Simulation summary

Calculations on Mg$_{2}$SiGeBi$_{4}$ [I-4] with AM05 yield a cell volume per atom of 34.0 Å³/atom.
Calculations on Sc3VO6 [R3] with BLYP yield a largest local spin magnetic moment μ$_{spin}$ of 1.702 Bohr magnetons.
With PBEsol, we obtain for B4P3Sb [Amm2] (+0.75% uniaxial strain along [001]) a cell volume per atom of 13.1 Å³/atom.
With HISS, we obtain for Heusler MnIr$_{2}$Al [Fm-3m] a total magnetic moment per atom of 1.10 μB/atom.
With HSE06, we obtain for VSb$_{4}$ [C2/c] (remark: doubtful: it relaxed to a cell whose proportions differ from the given one's by over 8%) a total magnetic moment per atom of 0.60 μB/atom.
Calculations on ScHfAu$_{2}$ [Fm-3m] with PET-OMat-S (machine-learned potential) (remark: without LO-TO splitting) yield a highest-frequency Γ mode without LO–TO splitting of 185 1/cm.
With optB86b-vdW, we obtain for Ca$_{2}$PdCuAl$_{4}$ [Amm2] an average DOS within approximately ±0.2 eV of the Fermi level of 0.398 states/eV per atom.
Calculations on Nb$_{2}$RhNiCu$_{2}$Al$_{2}$ [P-4m2] with PBEsol yield a bulk elastic modulus of 190 GPa.